First-principles data

* a single Sn adatom on bare TaC(100): r2SCAN+rVV10 shortest distance to an C atom at the transition state of the lowest-barrier hop 2.58 angstrom, saddle-point height over the outermost atom of the clean surface, lowest-energy hopping path 2.11 angstrom, net atomic charge from Bader analysis at the saddle of the easiest hop 0.19 e, absolute Hirshfeld spin moment of the adatom at the saddle point of the easiest hop 0.00 Bohr magnetons
* single indium adatom on a bare TiC(100) surface: r2SCAN+rVV10 shortest distance to an C atom at the transition state of the lowest-barrier hop 2.74 angstrom, saddle-point height over the outermost atom of the clean surface, lowest-energy hopping path 2.37 angstrom, net atomic charge from Bader analysis at the saddle of the easiest hop 0.46 e, absolute Hirshfeld spin moment of the adatom at the saddle point of the easiest hop 0.00 Bohr magnetons